Simulation summary

bare Cu(100), Si atom (in C6H16NSi; bonded to 2 H and N, and to 4 Cu of the surface) of reacted SiH3(NiPr2) (split into C6H16NSi (on Cu) and H (on Cu)), coverage 0.99 per nm² / r²SCAN ΔSCF on r²SCAN+rVV10 geometries (remark: not checked against measurements; other products may be lower) / Si 2p3/2 CLS (reference: Si bonded to 3 H and N in SiH₃(NiPr₂) gas, WF of the adsorbate-free surface added): -1.69 eV / initial-state part of the Si 2p3/2 shift (relative to Si bonded to 3 H and N in gaseous SiH3(NiPr2), after adding the adsorbate-free surface's work function): 1.48 eV / final-state (screening) part of the Si 2p3/2 shift (relative to Si bonded to 3 H and N in gaseous SiH3(NiPr2), after adding the adsorbate-free surface's work function): -3.17 eV